DFT results

Within r2SCAN+rVV10, polar orthorhombic (Pca21) HfO2 with Nd on 6.25% of the cation sites and compensating vacancies on 1.56% of the O sites ((001) film at +2% biaxial strain, one quasi-random Hf30Nd2O63 cell, single domain, axis 1 the long one and 3 along the polarization as counted from fluorite) (remark: not checked against measurements) is found to have an e33 of -2.12 C/m2, an e31 of -2.99 C/m2, an e32 of -1.89 C/m2, an e15 of -0.63 C/m2 and an e24 of 0.37 C/m2.

the gas-phase ion-pair formation e⁻ + SiOBr → SiBr⁺ + O⁻ + e⁻ was studied in B2GP-PLYP-D3(BJ)//ωB97X-D3(BJ) (remark: not checked against measurements), where its thermochemical threshold at 0 K equals 11.46 eV.

Within rev-vdW-DF2, CH3N(C)CH2CNC on the (0001) surface of cobalt is found to have a net charge of the adsorbed species by Bader analysis of -1.05 e, a ΔWF on adsorption, 0.85 nm² per adsorbate of -1.06 eV and a largest harmonic frequency of the adsorbed species of 3032 cm⁻¹.

Within scalar-relativistic r2SCAN, the isolated neutral Ne–Ba diatomic system (lowest electronic state found, unrestricted calculation) is found to have a ⟨S^2⟩ at 2 Å separation of 0.00, a ⟨S^2⟩ at 2.2 Å separation of 0.00, a ⟨S^2⟩ at 2.4 Å separation of 0.00, a ⟨S^2⟩ at 2.6 Å separation of 0.00, a ⟨S^2⟩ at 2.8 Å separation of 0.00 and a ⟨S^2⟩ at 3 Å separation of 0.00.

Within PBEsol, polar orthorhombic (Pca21) ZrO2 with La on 6.25% of the cation sites and compensating vacancies on 1.56% of the O sites ((111) film at 0% biaxial strain, one quasi-random Zr30La2O63 cell, single domain, axis 1 the long one and 3 along the polarization as counted from fluorite) (remark: not checked against measurements) is found to have a stiffness matrix element C44 of 76 GPa, a stiffness matrix element C55 of 71 GPa and a stiffness matrix element C66 of 102 GPa.

the reactant complex of the gas-phase abstraction WO2Cl2 + H → WO2Cl + HCl (doublet) was studied in ωB97X-D3(BJ), where its length of the W–Cl bond that is cleaved in the reaction equals 2.25 Å, its MBO of the W–Cl bond that breaks in the reaction equals 1.09, its separation of the hydrogen and chlorine atoms between which the reaction forms a bond equals 3.55 Å and its H-Cl Mayer bond order (bond formed by the reaction) equals 0.00.

The Si vacancy (V_{Si}) in W5Si3 (space group I4/mcm) (Si(8h)) was studied in RPBE + dilute-defect thermodynamics (remark: not checked against measurements), where its E_f,eff (low T, stoichiometric composition) equals 1.39 eV.

Within RPBE//rev-vdW-DF2, the H-transfer step from adsorbed AlH3F to the Ru(0001) surface, AlH3F* → AlH2F* + H* is found to have an Ea from the adsorbed reactant of 0.10 eV.

Within LAK ΔSCF on r2SCAN geometries, the O atom (of those within 4 Å) whose 1s level changes most at an O vacancy (charge +2) in amorphous In-Ga-O with In:Ga = 3:1 (remark: not checked against measurements; a learned potential made the glass; some sites include a lasting rearrangement of the glass) is found to have a 1-sigma scatter of the oxygen 1s core-electron binding energy shift (ΔCEBE) across 16 sites of 0.36 eV.

Within HSE06 ΔSCF on r2SCAN geometries, a Zn atom (neighbours O at 1.90, 1.95, 2.03 and 2.05 Å; nearest metal In at 2.97 Å; 2.39 Å from the defect) at interstitial H (charge +1; as a hydroxyl; nearest metals Zn at 2.4 Å, Zn at 2.4 Å, In at 2.5 Å, Ga at 2.6 Å and Ga at 2.9 Å) in non-crystalline InGaZnO4 formed by cooling at 3 kelvin per picosecond (remark: not checked against measurements; a learned potential made the glass; includes a lasting rearrangement of the glass; without the cell's charged background, about 0.2 eV higher per unit of positive charge) is found to have a Zn 2p XPS binding energy shift vs. the mean over Zn atoms in the defect-free film of 0.02 eV.

the gas-phase reaction SiCl(CH3)3 + SiH(NH2)3 → SiH(CH3)3 + SiCl(NH2)3 (second reactant: a molecular model of a hydride on nitride; surface modeled: silicon nitride) was studied in ωB97M-V//ωB97X-D3(BJ) (remark: not checked against measurements), where its reaction enthalpy ΔHr (298 K) equals -1.6 kJ mol⁻¹, its ΔGr at 1 bar and 100 °C equals -1.7 kJ mol⁻¹, its ΔGr at 1 bar and 200 °C equals -1.8 kJ mol⁻¹, its ΔGr at 1 bar and 300 °C equals -1.8 kJ mol⁻¹ and its ΔGr at 1 bar and 400 °C equals -1.8 kJ mol⁻¹.

Within ωB97X-D3(BJ), the gas-phase reaction Hf(CH3O)(MeCp)2(CH3) + SiH3NHSiH3 → Hf(N(SiH3)2)(CH3O)(MeCp)2 + CH4 (second reactant: a molecular model of an imide bridge; surface modeled: silicon nitride) is found to have an entropy change of the reaction at 298 K and 1 bar of -72.0 J/(mol K) and a reaction zero-point energy change ΔE_ZPE of 3.0 kJ mol⁻¹.

Within r2SCAN+rVV10, the 180° DW on (110) in tetragonal BaTiO3 (-0.5% epitaxial strain, polar axis along the film normal) (remark: not checked against measurements) is found to have a polarization change across the domain wall of 75.1 μC/cm2, an expansion across the domain wall of 1 pm and a largest Bloch-like polar displacement in the wall of 0.05 Å.

Within HSE06 on r2SCAN geometries, a Ga atom (neighbours O at 1.82, 1.87, 1.89 and 1.89 Å; nearest metal Zn at 2.79 Å; 3.69 Å from the defect) at interstitial H (charge 0; as H on metal; nearest metals Zn at 1.6 Å, Ga at 2.6 Å, Zn at 3.2 Å, Ga at 3.4 Å and In at 3.4 Å) in a-InGaZnO (In:Ga:Zn = 1:2:1) (remark: a learned potential made the glass; the structure isn't a minimum in HSE06; this form is never the stable one in HSE06) is found to have a local s spin magnetization inside the PAW sphere of -0.002 electrons, a p-orbital spin population in the atom's PAW sphere of 0.000 electrons and a spin-up minus spin-down d occupation in the atom's PAW sphere of 0.002 electrons.

Within r2SCAN + Boltzmann transport with a constant relaxation time, rock-salt YP (DFT-r2SCAN optimised crystal structure) (remark: this method missed its lab check on Hall coefficients for a constant mean free path) is found to have a normal Hall coefficient at 295 K (low field, negative for n-type conduction) of -26.3 ×10⁻¹⁰ m³/C.

the conversion of adsorbed TaCl5 and adsorbed AlCl2 into adsorbed TaCl4 and adsorbed AlCl3 on Al-terminated Al3Ta(110) was studied in harmonic transition-state theory on optB88-vdW//rev-vdW-DF2 (remark: the same calculation in rev-vdW-DF2 missed its lab check on barriers; the program warned about an electronic state), where its log10 kb (s⁻¹ per site, unit coverages) at 300 °C equals -0.8.

Within r2SCAN molecular dynamics, one impact of a neutral 4 eV Xe atom on clean Pt(111) (polar angle of incidence 45°, impact parameters of 1.09 Å and 1.00 Å with respect to two first-layer Pt atoms, surface temperature 0 K, depth counted downward from the top host atom) (remark: one trajectory, not a mean) is found to have a distance from the impinging particle to its closest neighbor after 148.6 fs of simulation time of 2.27 Å, a distance from the impinging particle to its closest neighbor after 178.6 fs of simulation time of 2.55 Å, a distance from the impinging particle to its closest neighbor after 214.6 fs of simulation time of 3.15 Å, a distance from the impinging particle to its closest neighbor after 250.6 fs of simulation time of 3.56 Å, a distance from the impinging particle to its closest neighbor after 322.6 fs of simulation time of 4.05 Å and a distance from the impinging particle to its closest neighbor after 358.6 fs of simulation time of 4.43 Å.

vacancy-compensated Sc-doped Pca2₁ ZrO2, Sc on 6.25% of cation sites and vacancies on 1.56% of O sites (ε = -1% (biaxial), (001) film, Zr30Sc2O63 SQS supercell, uniform P reversal, spacer and polar layers trading places) was studied in r2SCAN+rVV10, where its cell volume per cation at the saddle point equals 33.43 Å³ and its calculated band gap Eg (at the transition state) equals 4.20 eV.

the gas-phase dissociation SiCl2(NiPr2)⁺ → SiCl(NiPr2) + Cl⁺ was studied in ωB97M-V//ωB97X-D3(BJ) (remark: not checked against measurements), where its reaction energy for dissociation at 0 K equals 9.32 eV.

Within r2SCAN+rVV10, the reaction O-SiH2(NHtBu)* + H → O-SiH2* + tBuNH2 (ligand's removal by a hydrogen atom; following O-H* + SiH2(NHtBu)2 → O-SiH2(NHtBu)* + tBuNH2; the grafted Si is bonded to one O of the surface) on α-cristobalite SiO2(101) terminated by 4.9 non-geminal single silanol groups per nm² (A = 1.63 nm² per surface cell) is found to have a zero-point correction to E_ads before reaction of 0.03 eV and a zero-point correction to ΔE_rxn, from the separated reactants to the separated products of 0.17 eV.

the gas-phase reaction [CuF]2 → 2 CuF was studied in CCSD(T)//PBE0-D3(BJ) (remark: not checked against measurements; a large T1 diagnostic), where its enthalpy of dissociation at 298 K equals 196.2 kJ mol⁻¹.

An isolated [111] wire in vacuum, 0.59 nm in diameter, of PtAl (space group P213) (16 atoms/cell, cell formula Al8Pt8, 300 K, I ∥ wire axis) was studied in RPBE on rescaled r2SCAN geometries (remark: not checked against measurements; partly reconstructed from the ideal cut), where its G_ball equals 1.26 G₀, its specific ballistic conductance Gb/A equals 0.347 ×10¹⁵ S/m², its ballistic conductance per unit area normalised by its bulk value equals 1.49 and its conductivity relative to bulk at the same constant relaxation time equals 0.808.

A Si dangling bond (backed by three Si, a centre of the Pb family) (charge -1; 0.7 Å into the Si from the interface; nearest its centre are Si at 0.0 Å, Si at 2.3 Å and Si at 2.4 Å) in a stack of SiO2 on Si(001) under 1.5% biaxial tension was studied in PBEsol on HSE06 geometries (remark: atoms' shifts narrowly missed their lab check; one small model of the interface), where its change in Si 2p binding energy on introducing the defect (initial-state model, single atom, higher in value of 2 kinds of site 4.1 Å from the defect centre) equals -0.36 eV and its defect-induced initial-state Si 2p CLS of a single atom at 4.2 Å from the centre of the defect equals -0.39 eV.

An In atom (bonded to 5 O at 2.09 to 2.22 Å) in a-InGaZnO (In:Ga:Zn = 4:1:1) (defect-free quenched configuration #2) was studied in HSE06 on r2SCAN geometries (remark: such values missed their lab check, which had only other elements; a learned potential made the glass), where its ¹¹⁵In quadrupolar coupling constant C_Q equals 296 MHz.

Within ωB97M-V//ωB97X-D3(BJ), the gas-phase dissociative electron attachment e⁻ + CF3CH2 → CH2=CF2 + F⁻ (parent molecule: 2,2,2-trifluoroethyl radical) (remark: not checked against measurements) is found to have a thermochemical threshold at 0 K of -0.70 eV.

Within r2SCAN+rVV10, vacancy-compensated Mg-doped Pca2₁ HfO2, Mg on 3.12% of cation sites and vacancies on 1.56% of O sites ((001) film, biaxial strain ε = -2%, one quasi-random cation arrangement in a Hf31MgO63 cell) is found to have a mass density ρ of 10.578 g/cm³ and an effective polar phonon frequency of 327 cm⁻¹.

Within RPBE//r2SCAN+rVV10, the etch step (*Si)2SiF2 + F2(g) → (*Si)SiF3 + *SiF (F2 breaking the Si-Si back bond; once the site has reacted with 1 F2) on Si(111):F with one F per top Si (surface area of 1.15 nm² per cell) (remark: not checked against measurements; a ligand bridges two atoms, which the equation doesn't show; an adsorbed atom starts beneath the surface; other bonds change too) is found to have an energy change from the separated reactants to the product of -5.40 eV.

Within PBE0-D3(BJ)//ωB97X-D3(BJ), gaseous Ti(NEtMe) (name: (ethylmethylamido)titanium) (remark: not checked against measurements) is found to have a vertical photodetachment energy of the anion of 0.60 eV.

gaseous AlBrI2 (name: bromodiiodoaluminium) was studied in PBE0-D3(BJ)//ωB97X-D3(BJ) (remark: not checked against measurements), where its EA_vert equals 0.47 eV, its adiabatic EA equals 1.78 eV and its vertical photodetachment energy of the anion equals 2.73 eV.

Within HSE06 ΔSCF on r2SCAN geometries, an O atom (of a hydroxyl; neighbours Ga at 1.88 Å (which has 4 O), In at 2.14 Å (5 O); H at 1.007 Å; 1.01 Å from the defect) at interstitial H (charge +1; as a hydroxyl; nearest metals Ga at 2.4 Å, In at 2.7 Å, In at 2.7 Å, Ga at 3.0 Å and Zn at 3.3 Å) in a-InGaZnO (In:Ga:Zn = 1:3:2) (remark: a learned potential made the glass; without the cell's charged background, about 0.2 eV higher per unit of positive charge) is found to have an O 1s XPS binding energy shift vs. the mean over O atoms in the defect-free film of 1.25 eV.

t-phase (P42/nmc) ZrO2 with 12.5% Si substitution on the cation sublattice in a clustered, adjacent-site configuration (variable-cell relaxation to zero stress, Zr28Si4O64 supercell) was studied in PBEsol (remark: the same calculation in r2SCAN+rVV10 missed its lab check; the monoclinic phase is strongly distorted; the tetragonal cell is distorted, and is tetragonal only on average), where its relative energy with respect to the monoclinic phase equals -21.2 meV per formula unit.

Within RPBE, atomic Cl adsorbed on bare WC(0001), ending in W (adsorbate loading of 1.14 per nm²) (remark: the same calculation in r2SCAN+rVV10 missed its lab check) is found to have an adsorption energy (negative if bound) of -4.00 eV and an adsorption energy with respect to 1/2 Cl2(g) of -2.71 eV.